DFT results

[DFT-PBE] SnSiGe2 (P-4m2): lattice parameter along the a axis = 4.162 Å, length of lattice vector c = 5.935 Å, mass density = 4.718 g/cm^3, average nearest-neighbor distance = 2.517 Å